First-principles data

When tetragonal ordered Ba0.5Sr0.5CdBiH (space group P4mm) (m/n superlattice, m = 1, n = 1) is calculated with HSE06, the calculated band gap is 0.7 eV.